gallium antimonide (GaSb) in F-43m, recoil event initiated on the gallium sublattice, bonded to 4 Sb, 144-atom cell at 0 K, kicked about 3° off [100], 53° from pointing at a bonded neighbour, on a line that passes 2.0 Å from the Sb atom 4.7 Å ahead, one trajectory after a recoil of 13.1 eV by HSE06 on r2SCAN geometries (remark: not checked against measurements) -> stored energy of the relaxed damage 1.55 eV
Sb2Te3, recoiling Te atom, tetradymite structure, bonded to 6 Sb, 140-atom cell at 0 K, at r2SCAN+rVV10's lattice, kicked along [0.61 -1 0.39 -0.08], 37° from pointing at a bonded neighbour, on a line that passes 1.6 Å from the Te atom 4.0 Å ahead, one trajectory after a recoil of 20.6 eV by HSE06 on r2SCAN geometries (remark: not checked against measurements) -> stored energy of the relaxed damage 1.58 eV